First-principles data

We ran DFT-r2SCAN on La6Mg23Ir [Fm-3m] and found that its states at the Fermi level per eV per atom of its element (La 5d) is 2.16, its states at the Fermi level per eV per atom of its element (La 4f) is 0.14 and its states at the Fermi level per eV per atom of its element (Ir 5d) is 0.25.